Nb-doped InGaZnO4 (R3m, 11.1% of In sites substituted, 1.4×10²¹ cm⁻³) (crystal with Ga and Zn in separate layers, periodic array of neutral dopants, at the undoped r2SCAN lattice, site symmetry m, no spin-orbit coupling) was studied in LAK on r²SCAN geometries (remark: not checked against measurements; another form is close in energy, and other methods may prefer it; one dopant per cell can't show mixed charge states), where its free-electron count per dopant equals 1.
Within TASK on r²SCAN geometries, InP (F-43m) with S replacing 1.56% of the P atoms (3.1×10²⁰ cm⁻³) (periodic array of neutral dopants, at the undoped r2SCAN+rVV10 lattice, no spin-orbit coupling) (remark: not checked against measurements) is found to have a free-electron count per dopant of 1.
Within TASK on r²SCAN geometries, Si-doped InGaZnO4 (R3m, 25% of Ga sites substituted, 3.1×10²¹ cm⁻³) (crystal with Ga and Zn in separate layers, periodic array of neutral dopants, at the undoped r2SCAN lattice, no spin-orbit coupling) (remark: not checked against measurements) is found to have a free-electron count per dopant of 1.
Within LAK on r²SCAN geometries, the Ia-3 phase of In2O3 with tantalum incorporated at 3.12% of its indium sites (9.5×10²⁰ dopants per cm³) (periodic array of neutral dopants, site beside 6 O, at the undoped r2SCAN lattice, site symmetry 2, no spin-orbit coupling) (remark: not checked against measurements; another form is close in energy, and other methods may prefer it) is found to have a free-electron count per dopant of 2.
Within LAK on r²SCAN geometries, β-Ga2O3 (C2/m) with Ce on 2.5% of the Ga sites (9.5×10²⁰ cm⁻³) (periodic array of neutral dopants, site beside 6 O, at the undoped r2SCAN lattice, no spin-orbit coupling) (remark: not checked against measurements; one dopant per cell can't show mixed charge states; dopant states pin the Fermi level, so the carrier count is an estimate) is found to have a free-electron count per dopant of 0.26.
Fd-3m Si with [Sb_Si] = 1.5×10²¹ cm⁻³ (3.12% of lattice sites) (periodic array of neutral dopants, at the undoped r2SCAN lattice, no spin-orbit coupling) was studied in r²SCAN (remark: not checked against measurements), where its free-electron count per dopant equals 1.
GaAs (F-43m) with Ge replacing 1.56% of the Ga atoms (3.4×10²⁰ cm⁻³) (periodic array of neutral dopants, at the undoped r2SCAN lattice, no spin-orbit coupling) was studied in r²SCAN (remark: not checked against measurements), where its free-electron count per dopant equals 1.
Within LAK on r²SCAN geometries, the R3m phase of InGaZnO4 with zirconium impurities occupying 6.25% of the zinc lattice sites (7.7×10²⁰ per cm³) (crystal with Ga and Zn in separate layers, periodic array of neutral dopants, at the undoped r2SCAN lattice, no spin-orbit coupling) (remark: not checked against measurements) is found to have a free-electron count per dopant of 2.
La-doped InGaZnO4 (R3m, 25% of Zn sites substituted, 3.1×10²¹ cm⁻³) (crystal with Ga and Zn in separate layers, periodic array of neutral dopants, at the undoped r2SCAN lattice, no spin-orbit coupling) was studied in HSE06 on r²SCAN geometries (remark: not checked against measurements), where its free-electron count per dopant equals 1 and its calculated undoped host band gap equals 2.996 eV.
H-doped ZnO (P63mc, 6.25% of O sites substituted, 2.6×10²¹ cm⁻³) (periodic array of neutral dopants, at the undoped r2SCAN lattice, site symmetry 3m, no spin-orbit coupling) was studied in HSE06 on r²SCAN geometries (remark: not checked against measurements; another form is close in energy, and other methods may prefer it), where its free-electron count per dopant equals 1.
Ge-doped InGaZnO4 (R3m, 11.1% of Ga sites substituted, 1.4×10²¹ cm⁻³) (crystal with Ga and Zn in separate layers, periodic array of neutral dopants, at the undoped r2SCAN lattice, no spin-orbit coupling) was studied in r²SCAN (remark: not checked against measurements), where its free-electron count per dopant equals 1.
F-43m 3C-SiC with Bi impurities filling 3.7% of the C sites (N_Bi = 1.8×10²¹ cm⁻³) (periodic array of neutral dopants, at the undoped r2SCAN lattice, no spin-orbit coupling) was studied in LAK on r²SCAN geometries (remark: not checked against measurements), where its free-electron count per dopant equals 1.
Within LAK on r²SCAN geometries, SiGe (F-43m) with Sb replacing 1.56% of the Ge atoms (3.7×10²⁰ cm⁻³) (ordered alloy, periodic array of neutral dopants, at the undoped r2SCAN lattice, no spin-orbit coupling) (remark: not checked against measurements) is found to have a free-electron count per dopant of 1.
4H-SiC:As (P63mc, [As] = 1.0×10²¹ cm⁻³, 2.08% of C sites) (periodic array of neutral dopants, site beside 4 Si (hexagonal), at the undoped r2SCAN lattice, site symmetry 3m, no spin-orbit coupling) was studied in HSE06 on r²SCAN geometries (remark: not checked against measurements; another form is close in energy, and other methods may prefer it), where its free-electron count per dopant equals 1.
Within HSE06 on r²SCAN geometries, F-43m GaAs with [Se_As] = 1.4×10²¹ cm⁻³ (6.25% of As sites) (periodic array of neutral dopants, at the undoped r2SCAN lattice, no spin-orbit coupling) (remark: not checked against measurements) is found to have a free-electron count per dopant of 1 and a calculated undoped host band gap of 1.300 eV.
Within r²SCAN, P-4m2 Si3Ge with 3.12% of the Ge atoms replaced by P (3.8×10²⁰ cm⁻³) (ordered alloy, periodic array of neutral dopants, at the undoped r2SCAN lattice, no spin-orbit coupling) (remark: not checked against measurements) is found to have a free-electron count per dopant of 1.
Te-doped Si3Ge (P-4m2, 2.08% of Si sites substituted, 7.5×10²⁰ cm⁻³) (ordered alloy, periodic array of neutral dopants, site beside 2 Si and 2 Ge, at the undoped r2SCAN lattice, site symmetry mm2, no spin-orbit coupling) was studied in LAK on r²SCAN geometries (remark: not checked against measurements; another form is close in energy, and other methods may prefer it), where its free-electron count per dopant equals 2.
Within r²SCAN, the R3m phase of InGaZnO4 with zirconium impurities occupying 4% of the gallium lattice sites (4.9×10²⁰ per cm³) (crystal with Ga and Zn in separate layers, periodic array of neutral dopants, at the undoped r2SCAN lattice, no spin-orbit coupling) (remark: not checked against measurements) is found to have a free-electron count per dopant of 1.
Within r²SCAN, InP (F-43m) with Te replacing 3.7% of the P atoms (7.3×10²⁰ cm⁻³) (periodic array of neutral dopants, at the undoped r2SCAN+rVV10 lattice, no spin-orbit coupling) (remark: not checked against measurements) is found to have a free-electron count per dopant of 1.
InP (F-43m) with S replacing 3.12% of the P atoms (6.1×10²⁰ cm⁻³) (periodic array of neutral dopants, at the undoped r2SCAN+rVV10 lattice, no spin-orbit coupling) was studied in LAK on r²SCAN geometries (remark: not checked against measurements), where its free-electron count per dopant equals 1.
Si-doped InGaZnO4 (R3m, 11.1% of Ga sites substituted, 1.4×10²¹ cm⁻³) (crystal with Ga and Zn in separate layers, periodic array of neutral dopants, at the undoped r2SCAN lattice, no spin-orbit coupling) was studied in HSE06 on r²SCAN geometries (remark: not checked against measurements), where its free-electron count per dopant equals 1 and its calculated undoped host band gap equals 2.995 eV.
Within r²SCAN, β-phase Ga2O3 (C2/m) doped on O sites to F/(F + O) = 1.67 at.% (9.5×10²⁰ F atoms/cm³) (periodic array of neutral dopants, site beside 3 Ga (1 of them tetrahedral), at the undoped r2SCAN lattice, site symmetry m, no spin-orbit coupling) (remark: not checked against measurements; another form is close in energy, and other methods may prefer it) is found to have a free-electron count per dopant of 1.
the Ia-3 phase of In2O3 with tin incorporated at 3.12% of its indium sites (9.5×10²⁰ dopants per cm³) (periodic array of neutral dopants, site beside 6 O, at the undoped r2SCAN lattice, site symmetry -3, no spin-orbit coupling) was studied in r²SCAN (remark: not checked against measurements; another form is close in energy, and other methods may prefer it), where its free-electron count per dopant equals 1.
Within TASK on r²SCAN geometries, hexagonal ZnO (P63mc) in which Si substitutes for 2.08% of the Zn (dopant concentration 8.8×10²⁰ cm⁻³) (periodic array of neutral dopants, at the undoped r2SCAN lattice, no spin-orbit coupling) (remark: not checked against measurements) is found to have a free-electron count per dopant of 2.